DFT results

[rev-vdW-DF2//r²SCAN+rVV10] bare Mo(110) surface, reaction MoCl5 → MoCl4* + Cl* at a full inhibitor layer of methanesulfonic acid (bound by MeSO3H → CH3SO3* + ½ H2; 5.9 per nm²), less one molecule per cell,, simulation cell cross-section 1.54 nm² (remark: not checked against measurements; a higher saddle may lie on the way; an unconfirmed saddle; the adsorbed precursor is ionized, so this holds only at about one per cell; the reference layer relaxed to a lower form): Ea from the adsorbed state = 2.31 eV
[r²SCAN+SOC] Heusler Ni₂ZrGa, structure optimized with r2SCAN (remark: the lattice has imaginary phonons at 295 K in one or more functionals): ρ₀ × λ, isotropic constant electron mean free path = 10.1 ×10⁻¹⁶ Ω m²
[HSE06 on r²SCAN+rVV10 geometries] Y-doped wurtzite GaN with Y on 16.7% of cation sites, Ga₄₀Y₈N₄₈ SQS (one configuration), (0001) film strained biaxially by -1%, homogeneous +P to -P or reverse switching through the layered hexagonal structure: calculated energy gap (at the transition state) = 2.97 eV
[hybrid DFT (HSE06)] InGaZnO4 in P2/m, Li on Zn's site, with its cations ordered, in its lowest form at each charge (remark: not checked against measurements): relaxation volume in charge state 0 = -0.4 Å^3
[DFT-PBEsol] Cu in Fm3̄m, [100] tensile test at a constant confining pressure of 8 GPa, other stresses relaxed, stress and strain measured from the hydrostatically compressed state (remark: not checked against measurements; in r2SCAN an instability sets in before the peak): ideal tensile strength (first maximum of the true stress) = 37.5 GPa, engineering strain corresponding to the ideal tensile strength = 40 %
[ωB97M-V//ωB97X-D3(BJ)] vapor-phase elimination of atomic F from MoHF₃ to give MoHF₂ (remark: not checked against measurements): bond dissociation energy (BDE) at 0 K = 5.18 eV
[ωB97M-V//ωB97X-D3(BJ)] the gas-phase ion-pair formation e⁻ + Ru(CO)3(tBu-dad) → Ru(CO)3⁻ + tBu-dad⁺ + e⁻, tBu-dad: 1,4-di-tert-butyl-1,4-diazabutadiene (remark: not checked against measurements): thermochemical threshold Eth(0 K) = 9.20 eV
[r²SCAN+rVV10] orthorhombic (Pca2_1) Hf₀.₅Zr₀.₅O₂(001) ferroelectric capacitor with Mo(110) electrodes at zero bias, 8 cation planes thick, ordered alloy, bcc Mo strained to fit the film, abrupt single-domain model, polarization counted from cubic fluorite, with W in place of all the outermost cations and 1 O added for each outermost cation at its top interface, polarized toward the top interface, at the interface that the polarization points toward (remark: not checked against measurements): N_contacts/A for O(film)–Mo(electrode) = 26.5 per nm², minimum O(film)–Mo(electrode) interatomic distance d_min = 2.02 angstrom, average O(film)–Mo(electrode) contact distance = 2.17 angstrom, N_contacts/A for W(film)–Mo(electrode) = 26.5 per nm², minimum W(film)–Mo(electrode) interatomic distance d_min = 2.72 angstrom, average W(film)–Mo(electrode) contact distance = 3.22 angstrom